DFT results

According to rMGGAC, HfSn4S4Se6 (P3m1) has a computed E$_{g}$ (direct) of 1.513 eV.